Simulation summary

Compound, Space group, Case, experimental value, Method, Remark, Result
w-BN, -, "(10-10) face, film thickness 4.4 Å", "BN (cubic, F-43m): electron affinity = -0.3 eV", WC, -, electron affinity (EA) 1.3 eV
chalcopyrite MgSiAs2, I-42d, "(110) face, film thickness 8.4 Å", -, PBE, -, surface formation energy 0.6 J m-2
B1 BaSe, -, "(001) face, film thickness 6.7 Å", -, SevenNet-0 (machine-learned potential), -, surface formation energy 0.2 J m-2
SnHfSiGeO8, Cm, -, -, HSE06, -, calculated Eg 3.9 eV
TiVTe4, P2/m, "sheet, 2 layers", -, PBE+D3(BJ), -, average distance from each atom to its closest neighbor 2.710 angstrom; thickness t measured between outermost atomic centres 9.978 angstrom; mean interlayer distance 6.445 angstrom
TaSi2C3, P3m1, "Al substituting for Ta, 1 in 4", -, revTPSS, "doubtful: the average over energy may be far from the value at the Fermi level itself, and can even change the other way", density of states within about 0.4 eV of the Fermi energy 0.186 states/eV per atom
FeMnIn2O6, P-6m2, -, -, PBEsol+U, not the ground state, density of states within about 0.4 eV of the Fermi energy 0.072 states/eV per atom; spin polarization near EF -24.53 %; maximum spin magnetic moment on a single atom 4.275 μ_B
ordered In0.25Al0.625Ga0.125, Fmmm, -, -, PET-OMat-S (machine-learned potential), -, VRH shear modulus G 9.66 GPa; Hill-averaged Young's modulus 27.18 GPa; highest phonon frequency at q = 0 for the cell used in the calculation 267.6 cm⁻¹
hcp In, -, "vanadium at a substitutional site, 1 out of 36", -, r2SCAN, doubtful: it includes the strain energy of another functional's geometry, substitutional energy 0.9 eV
BiLi3, P63/mmc, "(0001) face, film thickness 12.7 Å", BiLi3 (Fm-3m): ionisation energy = 3.6 eV (photoemissive threshold), PBE+D3(BJ), -, VBM depth below vacuum 2.9 eV
Hf2ZrPb3O9, Amm2, -, -, optB86b-vdW, -, electron effective mass m* 0.34 m_0
MoTiN2, P-3m1, "(10-10) face, film thickness 9.8 Å", -, PBE, -, vacuum work function 3.9 eV